Calculated properties

harmonic transition-state theory on r2SCAN+rVV10//rev-vdW-DF2 gives bond scission in MoO(HCl)(NH)Cl$_3$* to give MoO(NH)Cl$_3$* and HCl* on a β-Mo$_2$N(001) slab terminated by Mo and N atoms (remark: the same calculation in rev-vdW-DF2 missed its lab check on barriers; may include the slab's own magnetism; no saddle, as the path falls straight to the products) a log10 of the rate constant of the forward reaction in s⁻¹ at 200 °C of 10.9, a log10 of the rate constant of the forward reaction in s⁻¹ at 300 °C of 11.3 and a log10 of the rate constant of the forward reaction in s⁻¹ at 400 °C of 11.5.
harmonic transition-state theory on RPBE//rev-vdW-DF2 gives the Ru(10$\bar{1}$1)-mediated fragmentation of Al(CH$_3$)* into Al* and CH$_3$* a log10 of the rate constant of the forward reaction in s⁻¹ at 200 °C of 2.0, a log10 of the rate constant of the forward reaction in s⁻¹ at 300 °C of 3.7, a log10 of the rate constant of the forward reaction in s⁻¹ at 400 °C of 4.8 and a base-10 logarithm of the per-site reverse rate constant in s⁻¹ at 300 °C and unit coverages of 7.4.
harmonic transition-state theory on rev-vdW-DF2 predicts that the reaction Ti(CH3)* → Ti* + CH3* on Al-terminated γ-TiAl(110) (remark: this method missed its lab check on barriers) has a log10 of the rate constant of the forward reaction in s⁻¹ at 200 °C of 2.7, a log10 of the rate constant of the forward reaction in s⁻¹ at 300 °C of 4.6, a log10 of the rate constant of the forward reaction in s⁻¹ at 400 °C of 5.9 and a base-10 logarithm of the per-site reverse rate constant in s⁻¹ at 300 °C and unit coverages of 9.8.
harmonic transition-state theory on optB88-vdW//rev-vdW-DF2 predicts that the reaction Al(N(CH3)2)(iPr-amd)* → Al(iPr-amd)* + N(CH3)2* on Al/Co-terminated CoAl(110) (iPr-amd: N,N'-diisopropylacetamidinate) (remark: the same calculation in rev-vdW-DF2 missed its lab check on barriers) has a log10 of the rate constant of the forward reaction in s⁻¹ at 200 °C of 4.9, a log10 of the rate constant of the forward reaction in s⁻¹ at 300 °C of 6.3, a log10 of the rate constant of the forward reaction in s⁻¹ at 400 °C of 7.2 and a base-10 logarithm of the per-site reverse rate constant in s⁻¹ at 300 °C and unit coverages of 7.1.
harmonic transition-state theory on r2SCAN+rVV10//rev-vdW-DF2 gives Ni(CO)* dissociation to Ni* + CO* over Al/Ni-terminated NiAl(110) (remark: the same calculation in rev-vdW-DF2 missed its lab check on barriers) a log10 of the rate constant of the forward reaction in s⁻¹ at 200 °C of 5.4, a log10 of the rate constant of the forward reaction in s⁻¹ at 300 °C of 6.6, a log10 of the rate constant of the forward reaction in s⁻¹ at 400 °C of 7.4 and a base-10 logarithm of the per-site reverse rate constant in s⁻¹ at 300 °C and unit coverages of 10.7.
harmonic transition-state theory on RPBE//rev-vdW-DF2 predicts that SiCl$_3$OC(CH$_3$)(CHC(CH$_3$)(O))* → SiCl$_2$OC(CH$_3$)(CHC(CH$_3$)(O))* + Cl* on Co/Si-terminated CoSi(100) (remark: a lower, chelated state may have been missed) has a log10 of the rate constant of the forward reaction in s⁻¹ at 200 °C of 5.3, a log10 of the rate constant of the forward reaction in s⁻¹ at 300 °C of 6.6 and a log10 of the rate constant of the forward reaction in s⁻¹ at 400 °C of 7.5.
harmonic transition-state theory on r2SCAN+rVV10//rev-vdW-DF2 predicts that the reaction SiO* → O* + Si* on Mo(110) (remark: the same calculation in rev-vdW-DF2 missed its lab check on barriers) has a log10 of the rate constant of the forward reaction in s⁻¹ at 200 °C of 11.8, a log10 of the rate constant of the forward reaction in s⁻¹ at 300 °C of 12.0, a log10 of the rate constant of the forward reaction in s⁻¹ at 400 °C of 12.1, a base-10 logarithm of the per-site reverse rate constant in s⁻¹ at 300 °C and unit coverages of 2.8 and a log10 of the probability of reaction per surface impingement from the gas at 300 °C of 0.0.
harmonic transition-state theory on r2SCAN+rVV10//rev-vdW-DF2 predicts that the reaction Al(N(CH3)2)(hfac)* → Al(hfac)* + N(CH3)2* on Al-terminated θ-CuAl2(001) (hfac: hexafluoroacetylacetonate) (remark: the same calculation in rev-vdW-DF2 missed its lab check on barriers; the barrier may be far too high, as the path may not begin at the reactant's lowest pose) has a log10 of the rate constant of the forward reaction in s⁻¹ at 200 °C of 0.1, a log10 of the rate constant of the forward reaction in s⁻¹ at 300 °C of 2.5, a log10 of the rate constant of the forward reaction in s⁻¹ at 400 °C of 4.1 and a base-10 logarithm of the per-site reverse rate constant in s⁻¹ at 300 °C and unit coverages of 8.3.
harmonic transition-state theory on optB88-vdW//rev-vdW-DF2 gives dissociation of adsorbed CH$_2$CH into C$_2$H$_2$* and H* on Si-terminated CoSi$_2$(111) (remark: the same calculation in rev-vdW-DF2 missed its lab check on barriers) a log10 of the rate constant of the forward reaction in s⁻¹ at 200 °C of 2.9, a log10 of the rate constant of the forward reaction in s⁻¹ at 300 °C of 4.7, a log10 of the rate constant of the forward reaction in s⁻¹ at 400 °C of 6.0 and a base-10 logarithm of the per-site reverse rate constant in s⁻¹ at 300 °C and unit coverages of 3.3.
harmonic transition-state theory on r2SCAN+rVV10//rev-vdW-DF2 gives dissociation of adsorbed SiH$_2$CH$_3$ into SiHCH$_3$* and H* on Si-terminated NbSi$_2$(10$\bar{1}$2) (remark: the same calculation in rev-vdW-DF2 missed its lab check on barriers; further bonds break past the saddle) a log10 of the rate constant of the forward reaction in s⁻¹ at 200 °C of 13.0, a log10 of the rate constant of the forward reaction in s⁻¹ at 300 °C of 13.1, a log10 of the rate constant of the forward reaction in s⁻¹ at 400 °C of 13.1 and a base-10 logarithm of the per-site reverse rate constant in s⁻¹ at 300 °C and unit coverages of 9.2.
harmonic transition-state theory on RPBE//rev-vdW-DF2 gives the decomposition CH$_2$CHCH* → CHCHCH* + H* over Si-terminated PtSi(011), indexed with b < a < c (remark: the barrier may be too low, as DFT didn't follow the whole path) a log10 of the rate constant of the forward reaction in s⁻¹ at 200 °C of -3.2, a log10 of the rate constant of the forward reaction in s⁻¹ at 300 °C of -0.4, a log10 of the rate constant of the forward reaction in s⁻¹ at 400 °C of 1.6 and a base-10 logarithm of the per-site reverse rate constant in s⁻¹ at 300 °C and unit coverages of 2.6.
harmonic transition-state theory on RPBE//rev-vdW-DF2 predicts that the reaction Ta(N(CH3)2)2* + H* → Ta(N(CH3)2)* + HN(CH3)2* on Si-terminated TaSi2(10-12) has a log10(k$_f$/s⁻¹) at 200 °C, per site at unit coverages of 2.6, a log10(k$_f$/s⁻¹) at 300 °C, per site at unit coverages of 4.6, a log10(k$_f$/s⁻¹) at 400 °C, per site at unit coverages of 6.0 and a base-10 logarithm of the per-site reverse rate constant in s⁻¹ at 300 °C and unit coverages of 5.1.
harmonic transition-state theory on optB88-vdW//rev-vdW-DF2 gives MoO$_2$Cl$_2$* → MoO$_2$Cl* + Cl* on the Si-terminated (10$\bar{1}$1) surface of hexagonal MoSi$_2$ (remark: the same calculation in rev-vdW-DF2 missed its lab check on barriers) a log10 of the rate constant of the forward reaction in s⁻¹ at 200 °C of 10.6, a log10 of the rate constant of the forward reaction in s⁻¹ at 300 °C of 10.9, a log10 of the rate constant of the forward reaction in s⁻¹ at 400 °C of 11.1, a base-10 logarithm of the per-site reverse rate constant in s⁻¹ at 300 °C and unit coverages of 6.4 and a log10 of the probability of reaction per surface impingement from the gas at 300 °C of 0.0.
harmonic transition-state theory on optB88-vdW//rev-vdW-DF2 gives the reaction CHCHCHCHCHO* + O* → CHCHCHCHCO* + OH* on Rh(111) (remark: the same calculation in rev-vdW-DF2 missed its lab check on barriers; a lower path, on which other bonds change too, may exist) a log10(k$_f$/s⁻¹) at 200 °C, per site at unit coverages of -3.5, a log10(k$_f$/s⁻¹) at 300 °C, per site at unit coverages of -0.5, a log10(k$_f$/s⁻¹) at 400 °C, per site at unit coverages of 1.7 and a base-10 logarithm of the per-site reverse rate constant in s⁻¹ at 300 °C and unit coverages of -2.0.
harmonic transition-state theory on rev-vdW-DF2 predicts that Ir(111): cyclo[C(C)CHCHCHCH]* → cyclo[C(C)CCHCHCH]* + H* (remark: this method missed its lab check on barriers) has a log10 of the rate constant of the forward reaction in s⁻¹ at 200 °C of 4.6, a log10 of the rate constant of the forward reaction in s⁻¹ at 300 °C of 6.3, a log10 of the rate constant of the forward reaction in s⁻¹ at 400 °C of 7.4 and a base-10 logarithm of the per-site reverse rate constant in s⁻¹ at 300 °C and unit coverages of 7.4.
harmonic transition-state theory on optB88-vdW//rev-vdW-DF2 predicts that SiH$_3$SiH$_2$SiH$_2$* dissociation to SiH$_2$SiH$_2$* + SiH$_3$* on Si-terminated TiSi$_2$ (C54) (111) (remark: the same calculation in rev-vdW-DF2 missed its lab check on barriers) has a log10 of the rate constant of the forward reaction in s⁻¹ at 200 °C of 6.8, a log10 of the rate constant of the forward reaction in s⁻¹ at 300 °C of 7.8, a log10 of the rate constant of the forward reaction in s⁻¹ at 400 °C of 8.5 and a base-10 logarithm of the per-site reverse rate constant in s⁻¹ at 300 °C and unit coverages of 6.5.
harmonic transition-state theory on optB88-vdW//rev-vdW-DF2 gives the splitting of surface-bound Al(N(CH$_3$)$_2$)Cl into adsorbed Al(N(CH$_3$)$_2$) and one chlorine adatom on a RuAl(100) slab terminated by aluminum (remark: the same calculation in rev-vdW-DF2 missed its lab check on barriers) a log10 of the rate constant of the forward reaction in s⁻¹ at 200 °C of 7.9, a log10 of the rate constant of the forward reaction in s⁻¹ at 300 °C of 8.7, a log10 of the rate constant of the forward reaction in s⁻¹ at 400 °C of 9.3 and a base-10 logarithm of the per-site reverse rate constant in s⁻¹ at 300 °C and unit coverages of 9.9.
harmonic transition-state theory on optB88-vdW//rev-vdW-DF2 predicts that N–Si bond scission of SiN* to N* + Si* over the Si termination of tetragonal WSi$_2$(112) (remark: the same calculation in rev-vdW-DF2 missed its lab check on barriers; the surface itself rearranges; the saddle has no imaginary mode on a rigid slab) has a log10 of the rate constant of the forward reaction in s⁻¹ at 200 °C of 6.8, a log10 of the rate constant of the forward reaction in s⁻¹ at 300 °C of 7.9 and a log10 of the rate constant of the forward reaction in s⁻¹ at 400 °C of 8.6.
harmonic transition-state theory on r2SCAN+rVV10//rev-vdW-DF2 predicts that the dissociation of Ta(cyclo[CCHCHCHCH])* into Ta* and cyclo[CCHCHCHCH]* on the Al-terminated Al$_3$Ta(110) surface (remark: the same calculation in rev-vdW-DF2 missed its lab check on barriers; only an estimate, as no saddle converged) has a log10 of the rate constant of the forward reaction in s⁻¹ at 200 °C of -16.9, a log10 of the rate constant of the forward reaction in s⁻¹ at 300 °C of -11.6, a log10 of the rate constant of the forward reaction in s⁻¹ at 400 °C of -7.9 and a base-10 logarithm of the per-site reverse rate constant in s⁻¹ at 300 °C and unit coverages of 9.3.
harmonic transition-state theory on rev-vdW-DF2 predicts that AlH$_3$(ads) → AlH$_2$(ads) + H(ads) on Al$_3$Sc(111) with mixed Al/Sc termination (remark: this method missed its lab check on barriers) has a log10 of the rate constant of the forward reaction in s⁻¹ at 200 °C of 13.0, a log10 of the rate constant of the forward reaction in s⁻¹ at 300 °C of 13.0, a log10 of the rate constant of the forward reaction in s⁻¹ at 400 °C of 13.0, a base-10 logarithm of the per-site reverse rate constant in s⁻¹ at 300 °C and unit coverages of 10.0 and a log10 of the probability of reaction per surface impingement from the gas at 300 °C of 0.0.
harmonic transition-state theory on r2SCAN+rVV10//rev-vdW-DF2 gives the reaction CH3F* → CH3* + F* on Si-terminated MnP-type RhSi(011) (axes b < a < c) (remark: the same calculation in rev-vdW-DF2 missed its lab check on barriers; a structure isn't fully relaxed) a log10 of the rate constant of the forward reaction in s⁻¹ at 200 °C of 8.4, a log10 of the rate constant of the forward reaction in s⁻¹ at 300 °C of 9.2, a log10 of the rate constant of the forward reaction in s⁻¹ at 400 °C of 9.7, a base-10 logarithm of the per-site reverse rate constant in s⁻¹ at 300 °C and unit coverages of -15.0 and a log10 of the probability of reaction per surface impingement from the gas at 300 °C of -2.4.
harmonic transition-state theory on optB88-vdW//rev-vdW-DF2 predicts that the reaction TaCp(NH)(CO)2* → TaCp(NH)(CO)* + CO* on N-terminated ε-TaN(10-11) (remark: the same calculation in rev-vdW-DF2 missed its lab check on barriers) has a log10 of the rate constant of the forward reaction in s⁻¹ at 200 °C of 8.7, a log10 of the rate constant of the forward reaction in s⁻¹ at 300 °C of 9.4, a log10 of the rate constant of the forward reaction in s⁻¹ at 400 °C of 9.8 and a base-10 logarithm of the per-site reverse rate constant in s⁻¹ at 300 °C and unit coverages of 8.2.
harmonic transition-state theory on RPBE//rev-vdW-DF2 gives the reaction AlH(Cp)* → AlH* + (Cp)* on Al/Rh-terminated RhAl(110) a log10 of the rate constant of the forward reaction in s⁻¹ at 200 °C of 11.4, a log10 of the rate constant of the forward reaction in s⁻¹ at 300 °C of 11.8, a log10 of the rate constant of the forward reaction in s⁻¹ at 400 °C of 12.0 and a base-10 logarithm of the per-site reverse rate constant in s⁻¹ at 300 °C and unit coverages of 10.0.
harmonic transition-state theory on r2SCAN+rVV10//rev-vdW-DF2 gives dissociation of adsorbed SiHF$_2$ into SiF$_2$* and H* on Si-terminated NiSi$_2$(111) (remark: the same calculation in rev-vdW-DF2 missed its lab check on barriers) a log10 of the rate constant of the forward reaction in s⁻¹ at 200 °C of 3.0, a log10 of the rate constant of the forward reaction in s⁻¹ at 300 °C of 4.6, a log10 of the rate constant of the forward reaction in s⁻¹ at 400 °C of 5.7 and a base-10 logarithm of the per-site reverse rate constant in s⁻¹ at 300 °C and unit coverages of 6.7.